First-principles data

non-crystalline Ga-Zn oxide of metal composition Ga:Zn = 1:1, Zn atom (neighbours O at 1.88, 1.98 and 2.27 Å; nearest metal Zn at 2.66 Å; 2.97 Å from the defect) with the most spin in its sphere at an O vacancy holding one H (charge 0; as H on metal; the missing O was bonded to 1 Ga and 3 Zn; nearest metals Zn at 1.9 Å, Zn at 2.1 Å, Ga at 2.1 Å, Zn at 3.0 Å and Ga at 3.3 Å) | DFT (r2SCAN) (remark: a learned potential made the glass; the structure isn't a minimum in HSE06; it may ionize in a larger cell; this form is never the stable one in HSE06) | s-orbital spin population in the atom's PAW sphere: 0.121 electrons | p component of the local spin magnetization in the PAW sphere: 0.054 electrons | net spin of d character in the atom's projector augmented-wave sphere: -0.011 electrons
hydroxylated anatase TiO2(001), with 4.7 terminal OH per nm², O atom (bonded to H and P; donating an H bond to O; O-P 1.53 Å) of intact adsorbed BuPO3H2, coverage 0.78 per nm² | HSE06 ΔSCF on r2SCAN+rVV10 geometries (remark: its lab check passed, but had no case like this; the real surface's full reconstruction is left out) | binding energy Eb of the oxygen 1s level with respect to the vacuum level of the surface without adsorbates (calibrated to one measured line): 537.94 eV | O 1s binding energy shift relative to the substrate peak: 2.19 eV
a-InGaZnO4 at a low density of 5.24 g/cm³, O atom (bonded to 1 Ga and 2 Zn; 3.13 Å from the defect) at interstitial H (charge -1; as a hydroxyl; nearest metals Zn at 2.5 Å, Zn at 2.6 Å, In at 2.8 Å, Ga at 2.9 Å and Zn at 3.1 Å) | HSE06 on r2SCAN geometries (remark: such values missed their lab check; a learned potential made the glass; the structure isn't a minimum in HSE06; metals trap two of the electrons, and in HSE06 such forms are almost never as stable as charge +1) | ¹⁷O QCC (C_Q): 4.67 MHz
alpha-aluminium oxide [R-3c, no. 167], complex formed by a C dopant on an O site and a N dopant on an O site, in its lowest form at each charge | hybrid DFT (HSE06) (remark: the spin is unsure; not checked against measurements) | ε(+1/0) − Ev: 3.51 eV | shift per unit pressure of the (+1/0) defect level measured from the valence band edge, ET − EV: -3 meV/GPa | pressure coefficient of the (+1/0) transition level relative to the conduction band, as depth below the CBM: 54 meV/GPa
a shorted capacitor of wurtzite Zn0.67Mg0.33O (0001) between Pd(111) electrodes, 8 cation planes thick, ordered alloy with zigzag chains of the rarer cation, fcc Pd strained to fit the film, abrupt single-domain model | LDA on r2SCAN+rVV10 geometries (remark: not checked against measurements; sensitive to spin) | out-of-plane internal field E_int in the film (positive if parallel to the polarization): 1.1 MV/cm
surface reaction CH3CH(CH3)OH_ads → CH3CH(CH2)OH_ads + H_ads on Ru(0001) with 5.9 × 10¹⁴ cm⁻² of preadsorbed Cl, 1.02 nm² cell | harmonic transition-state theory on rev-vdW-DF2 (remark: this method missed its lab check on clean surfaces' barriers; any barrier to entering the layer is left out; may be too fast, as any rise to the separated fragments isn't counted) | decadic logarithm of the reactive sticking coefficient at 300 °C in the absence of blocking by the layer: -2.3
InGaZnO4 (R3m) with Sb on 11.1% of the Ga sites (1.4×10²¹ cm⁻³), crystal with Ga and Zn in separate layers, periodic array of neutral dopants, at the undoped r2SCAN lattice, site symmetry m, no spin-orbit coupling | DFT (r2SCAN) (remark: not checked against measurements; another form is close in energy, and other methods may prefer it; one dopant per cell can't show mixed charge states) | number of delocalized host-band carriers per dopant atom: 0.00
amorphous InGaZnO_x (In/Ga/Zn molar ratio 1/1/2), H atom (neighbours Ga at 1.61 Å (which has 3 O), Zn at 1.87 Å (3 O); nearest O at 2.77 and 2.78 Å) at an O vacancy holding two H (charge 0; as two H on metals; the missing O was bonded to 1 Ga and 2 Zn; nearest metals Ga at 1.9 Å, Zn at 1.9 Å, Zn at 2.1 Å, Zn at 3.1 Å and Ga at 3.3 Å) | HSE06 on r2SCAN geometries (remark: such values missed their lab check, which had only other elements; a learned potential made the glass) | ²H quadrupolar coupling constant (C_Q): 0.077 MHz | quadrupolar asymmetry: 0.15
amorphous form of In2O3, In atom (bonded to 4 O at 2.00 to 2.12 Å), defect-free, quenched sample 7 | HSE06 on r2SCAN geometries (remark: such values missed their lab check, which had only other elements; a learned potential made the glass) | ¹¹⁵In NMR quadrupolar coupling parameter C_Q: -214 MHz
hexagonal palladium silicide [P-62m, no. 189], Sc dopant on a Pd site, the lowest of the inequivalent sites, rich limits set by the pure elements or spontaneous vacancies, ignoring other compounds | optB86b-vdW on r2SCAN geometries (remark: not checked against measurements) | Sc impurity formation energy in the Pd-rich limit, referenced to bulk Sc: -0.84 eV | Sc impurity formation energy in the Si-rich limit, referenced to bulk Sc: -1.85 eV
AuAl2 [Fm-3m], free-standing 1.06 nm thick (110) film, 5 atomic layers, 300 K, current along [1-10], by projection on atomic spheres | DFT (r2SCAN) | layer-resolved ballistic conductance fraction (layer 1 from the top, mixed Al–Au plane): 22.6 % | layer-resolved ballistic conductance fraction (layer 2 from the top, mixed Al–Au plane): 17.8 % | layer-resolved ballistic conductance fraction (layer 3 from the top, mixed Al–Au plane): 19.2 %
the reaction AlH(CH3)2* → Al(CH3)2* + H* on Al/Sc-terminated Al3Sc(111) precovered with 2.5 (MeCp) per nm², 2.03 nm² cell | r2SCAN+rVV10//rev-vdW-DF2 (remark: this method puts whole depositions too far uphill; the surface itself rearranges; the layer rearranges into a higher form than its reference, and a lower one may exist; may include a further rebuilding of the surface) | reaction energy with each species adsorbed separately: -0.21 eV
monoclinic P21/c Hf0.5Zr0.5O2 with 6.25% cation-site Na doping and 4.69% of O sites vacant for charge compensation, stress-free, one quasi-random Hf15Zr15Na2O61 cell | r2SCAN+rVV10 (remark: not checked against measurements) | pseudocubic short-axis length: 5.129 Å | intermediate-length cell edge in the pseudocubic setting: 5.190 Å | max(apc, bpc, cpc): 5.306 Å
monoclinic zirconium oxide, complex formed by a N dopant on an O site and a F interstitial defect, charge -1, spin 1/2, on the O site with 3 Zr at a mean 2.09 Å, about C1 symmetry, nucleus: F with 1 N at 2.16 Å, 3 Zr at 2.23 to 2.54 Å and 3 O at 2.36 to 2.47 Å, part of the defect, 2.16 Å from the atom with the most spin | DD-PBE0 on HSE06 geometries (remark: this charge is never the stable one) | Fermi contact hyperfine constant for ¹⁹F: 516 MHz | ¹⁹F axial hyperfine parameter (A∥ − a_iso)/2: 147 MHz | atomic spin population (Voronoi partitioning): 0.082 electrons
amorphous In-Zn oxide (In:Zn = 1:5), Zn atom (bonded to 3 O and 1 H; to 4 O without the defect; 1.97 Å from the defect) at an O vacancy holding one H (charge +1; as H on metal; the missing O was bonded to 4 Zn; nearest metals Zn at 1.9 Å, Zn at 2.0 Å, Zn at 2.0 Å, Zn at 2.6 Å and In at 3.0 Å) | HSE06 on r2SCAN geometries (remark: such values missed their lab check; a learned potential made the glass) | ⁶⁷Zn NQCC (C_Q): 35.8 MHz
interstitial H near the interface of SiO2 on relaxed Si0.25Ge0.75(001), 8.7 Å into the Si0.25Ge0.75 from interface 1, bonded to 1 Ge + 1 Si at charge +1, bonded to 1 Si at charge -1 | hybrid DFT (HSE06) (remark: one site in one model; shallow levels aren't counted; its depth differs with its charge) | preferred charge state in the p-type limit (Fermi level at the Si0.25Ge0.75 VBM): 1 e | q (EF at Si0.25Ge0.75 CBM): -1 e